Simulation summary

WC predicts that hexagonal La2O3 [P-3m1] (+0.75% biaxial strain in the (10-10) plane) (remark: doubtful) has a hole mass (harmonic mean over directions) of 1.509 m_e.